GGA-PBE run on Al1 Ga1 In1 N3 in P3m1 finished: volume = 12.7 Å³ per atom
GGA-PBE run on As2 Cu1 Ga1 Li2 in R3m, under an applied pressure of 10 GPa finished: density of states within about 0.2 eV of the Fermi level = 0.067 states/eV per atom